We ran r2SCAN+U+rVV10 on AgMnH2Cl8 (C2/m, No. 12) and found that its minimum H–Cl interatomic distance is 1.32 Å, its minimum Mn–Cl interatomic distance is 2.27 Å and its minimum Ag–Cl interatomic distance is 2.48 Å.

We ran DFT-r2SCAN on PdPtP (Pnma, No. 62) and found that its mean net atomic charge of Pd from Bader analysis is 0.07 e, its mean net atomic charge of Pt from Bader analysis is -0.28 e and its mean net atomic charge of P from Bader analysis is 0.21 e.

We ran DFT-r2SCAN on TaGa3 (Imm2) and found that its imaginary part of the interband dielectric function at 0.5 eV is 19, its imaginary part of the interband dielectric function at 0.75 eV is 24, its imaginary part of the interband dielectric function at 1 eV is 13, its imaginary part of the interband dielectric function at 1.25 eV is 16, its imaginary part of the interband dielectric function at 1.5 eV is 23 and its imaginary part of the interband dielectric function at 2 eV is 23.

We ran r2SCAN+U on Na2Cu(SO4)2·6H2O (P21/c, No. 14) and found that its E_hull is 4 meV per atom and its density is 2.28 g/cm3.

We ran DFT-r2SCAN on Sc3Mg2Pd3 (P63/mcm, No. 193) and found that its DOS at E_F is 0.84 per eV per atom.

We ran DFT-r2SCAN on Ba2PdCuP2 (P-6m2) and found that its phosphorus 3p occupation number per atom is 4.5 and its occupied P 3p band centre relative to E_F is -2.45 eV.

When Fr4ZnP2 (R-3m, No. 166) is calculated with r2SCAN+rVV10 shifted to the HSE06 gap, the refractive index perpendicular to the c axis at 589 nm is 2.92 and the refractive index for 589 nm light polarised parallel to the c-axis is 3.05.

We ran r2SCAN+rVV10 on Na2AgSnCl6 (R3) and found that its imaginary part of the interband dielectric function at 0.5 eV is 0.00, its imaginary part of the interband dielectric function at 0.75 eV is 0.00, its imaginary part of the interband dielectric function at 1 eV is 0.00, its imaginary part of the interband dielectric function at 1.25 eV is 0.00, its imaginary part of the interband dielectric function at 1.5 eV is 0.35 and its imaginary part of the interband dielectric function at 2 eV is 1.2.

We ran r2SCAN shifted to the HSE06 gap on AgBiPtS3 (P212121) and found that its computed absorption onset relative to the band gap is 0.10 eV, its E_onset (direct absorption, α = 10/μm) is 2.01 eV, its α_direct at λ = 589 nm is 21 per μm and its theoretical maximum power conversion efficiency of a 0.5 μm thick solar cell from direct absorption is 28.3 %.

When RbLuMnSe3 (Cmcm, No. 63) is calculated with r2SCAN+rVV10, the mean atomic volume is 27.6 Å3/atom.

We ran r2SCAN+rVV10 on C6H10Br2N2 (P21/c) and found that its average Bader volume of C is 11.1 Å³, its average Bader volume of H is 4.3 Å³, its average Bader volume of N is 13.2 Å³ and its average Bader volume of Br is 42.1 Å³.

When SrSn4Se8 (R-3m, No. 166) is calculated with r2SCAN+rVV10 (remark: metallic, and in good metals electrons carry most of the heat), the B/G is 1.69, the longitudinal wave speed c_L is 3.11 km/s, the v_t is 1.79 km/s, the average elastic wave velocity v_m is 1.98 km/s, the Θ_D is 189 K and the minimum phonon thermal conductivity is 0.38 W/(m K).